Computed values

At the r²SCAN+rVV10 level, orthorhombic KCaOs₄P₄ (Cmmm) shows a calculated density of 8.95 g/cm3, an energy relative to competing phases of 62 meV per atom, a cohesive energy of 5.70 eV/atom and a N(EF) of 0.35 per eV per atom.

According to r²SCAN+rVV10, cubic Li₂PtGa (F4̄3m) has a calculated density of 8.61 g/cm3, an energy relative to competing phases of -47 meV per atom, a cohesive energy of 3.76 eV/atom and a N(EF) of 0.32 per eV per atom.

Measurements on LiGaSe2 (Pna21) find a density of 4.24 g/cm³ (single crystal, calculated from X-ray cell). At the r2SCAN level, β-NaFeO2-type lithium selenogallate shows a calculated density of 4.16 g/cm3, an energy relative to competing phases of -81 meV per atom and a cohesive energy of 3.42 eV/atom.

At the r2SCAN level, hexagonal Ra₂LaOsO₆ (P6₃mc) shows a calculated density of 8.16 g/cm3, an energy relative to competing phases of 85 meV per atom and a cohesive energy of 5.75 eV/atom.